Compound & Space group & System & Method & Remark & Result \\
\hline
an extra Ru atom in amorphous Ta3N5 & - & charge +2, mean over cells & PBEsol on r²SCAN geometries & not checked against measurements; a learned potential made the glass & barrier to migrate 10 Å from its lowest site 2.79 eV \\
SiH$_2$ on partially silylated alpha-cristobalite SiO$_2$(101) with 2.4 OSiMe3 and 2.4 OH per nm² & - & coverage 0.61 per nm², intact & rev-vdW-DF2//r²SCAN+rVV10 & not checked against measurements; distant slab atoms move, so it may depend on the cell's size; one of several forms of this termination; at best metastable, as a reacted form is lower in r2SCAN+rVV10 & adsorption energy (negative if bound) -1.01 eV \\
Au & Fm-3m & Ir on Au's site & RPBE + defect scattering theory & spin-orbit coupling would change it & residual resistivity in the dilute limit 4.06 μΩ cm per at.% \\
a-InGaZnO$_4$ with an OH site density of 6.9 sites/nm² & - & bis(ethylcyclopentadienyl)ruthenium adsorbed on a full inhibitor layer of (dimethylamino)trimethylsilane (bound by SiMe3(NMe2) + H* → SiC3H9* + C2H7N; 3.4 per nm²), less one molecule per cell,, 1.16 nm² cell & transition-state theory on rev-vdW-DF2//r²SCAN+rVV10 & not checked against measurements; one patch of a glass that a learned potential made; the slab has a lower form; with estimated vibrations & Arrhenius activation energy of molecular desorption (250 °C) 0.57 eV; log10 of the rate constant of molecular desorption in s⁻¹ (150 °C) 11.5; log10 of the rate constant of molecular desorption in s⁻¹ (250 °C) 12.8 \\
EtOH adsorbed on diamond(100)-(2×1), with one H on each dimer atom & - & coverage 0.99 per nm², intact & r²SCAN+rVV10 & not checked against measurements & adsorption energy (negative if bound) -0.28 eV \\
the gas-phase silylation TiF4 + SiHCl3 → Ti(SiCl3)F3 + HF & - & - & ωB97M-V//ωB97X-D3(BJ) & not checked against measurements & activation enthalpy at 298 K (from separated reactants, singlet path) 221.6 kJ/mol \\
one Ag atom on free-standing pristine monolayer 1T-SnS2 & - & where it lands, in a periodic sheet of 48 atoms & HSE06+rVV10 on r²SCAN+rVV10 geometries & the spin state depends on the k-mesh & highest filled level relative to the vacuum (on the atom's side) -5.05 eV; lowest empty level relative to the vacuum (on the atom's side) -4.76 eV \\
InP & F-43m & interstitial H at the P core of the 90° Shockley partial, Burgers vector 1/6⟨112⟩, line along ⟨110⟩, glide plane (111), core structure: glide set, with the double-period reconstruction, one defect per 16.7 Å of line & HSE06 on r²SCAN geometries & the same calculation in r2SCAN missed its lab check in Si; includes the potential of a charged line, which depends on the cell & binding energy to the dislocation (positive if they attract, Fermi level at mid-gap, charge -1 at the core and +1 in the bulk) 0.54 eV; binding energy to the dislocation (positive if they attract, charge +1) 0.31 eV; binding energy to the dislocation (positive if they attract, charge -1) 1.84 eV \\
the gas-phase reaction Y(OMe)3 + H2O → Y(OH)(OMe)2 + MeOH & - & - & transition-state theory on ωB97M(2)//PBE0-D3(BJ) & not checked against measurements; the saddle lies below the separated products; the reactants first form a complex; the barrier from the reactants' complex may be much higher; at the collision or kT/h limit & log10 of the rate per molecule in s⁻¹ under 100 Pa of the co-reactant (400 °C) 6.9 \\
gas-phase silyl group transfer between SiHCl$_3$ and Si$_2$H$_6$ producing SiH$_3$SiCl$_3$ and SiH$_4$ & - & - & transition-state theory with Eckart tunneling on r²SCAN-D4//ωB97X-D3(BJ) & not checked against measurements & log10 of the rate constant in cm³ molecule⁻¹ s⁻¹ (100 °C, high-pressure limit) -49.1; log10 of the rate constant in cm³ molecule⁻¹ s⁻¹ (200 °C, high-pressure limit) -41.8; log10 of the rate constant in cm³ molecule⁻¹ s⁻¹ (300 °C, high-pressure limit) -37.1; log10 of the rate constant in cm³ molecule⁻¹ s⁻¹ (400 °C, high-pressure limit) -33.7 \\
amorphous In-Ga-Zn oxide (In:Ga:Zn = 1:2:1) & - & In atom (bonded to 6 O; 3.45 Å from the defect) at interstitial H (charge -1; as H on metal; nearest metals Ga at 1.6 Å, Zn at 2.1 Å, Ga at 2.7 Å, Ga at 3.1 Å and Ga at 3.2 Å) & LAK on r²SCAN geometries & such values missed their lab check, which had only other elements; a learned potential made the glass; usually not the lowest form at this charge; includes a lasting rearrangement of the glass & quadrupole coupling C_Q of ¹¹⁵In 244 MHz \\
H at an O vacancy site in amorphous Ga Zn oxide with Ga and Zn in the atomic ratio 2:1 & - & mean over 11 sites with 2 Ga + 1 Zn around the site & hybrid DFT (HSE06) & a learned potential made the glass; not checked against measurements & reaction energy per H of filling the vacancy from H2 gas (negative if favourable) (charge 0 when empty and +1 when filled, Fermi level at the conduction band minimum) 0.09 eV \\
N-doped amorphous In-Ga-O (one N_O, In:Ga = 3:1) & - & at an O site originally bonded to Ga at 2.01 Å, In at 2.07 Å, In at 2.08 Å, In at 2.28 Å & DD-PBE0 & a learned potential made the glass; not checked against measurements, and a related check on crystals missed; a single hole may be bound too weakly; one site in one model & effective correlation energy U -0.60 eV \\
zinc blende indium arsenide & - & indium-site iron, neutral, 5 unpaired electrons & hybrid DFT (HSE06) & - & distance from Fe to As (the 4 nearest As) 2.49 Å; stretching force constant between Fe and As (the 4 nearest As) 4.3 eV/Å² \\
Co & P63/mmc & cleavage through a sheet of Ti on Co sites in the (0001) plane, 4.78 Ti per nm² or 1 per 4 primitive cells of the plane, neutral cell, cut between atomic planes 1.98 Å apart & DFT-PBEsol & - & largest atomic magnetic moment (at a rigid opening of 2.2 Å) 1.79 μB; largest atomic magnetic moment (rigidly separated, far apart) 1.78 μB \\
Sc-site Al at the commensurate Al$_3$Sc(111)/TaN(0001) heterointerface, with TaN in the WC structure type and Ta-terminated & - & one antisite atom per 0.87 nm², matched at 1:4 surface cells, rotated by 0°, TaN strained by -1.6% and -1.6% & RPBE & the same calculation in r2SCAN missed its lab check; an idealized interface, with no sites tried inside the TaN; the conductor would break within itself first & Rice-Wang change in the work of separation per antisite atom (negative if embrittling) (antisite atom on the TaN fracture surface) 0.58 eV \\